First-principles data

β-vanadium pentoxide in #11, O–V antisite pair, charge: 0; r2SCAN+rVV10 (remark: ends as another defect, in which an exchanged atom lies far from the site that it was given); defect formation energy E_form of a closely spaced antisite pair 5.25 eV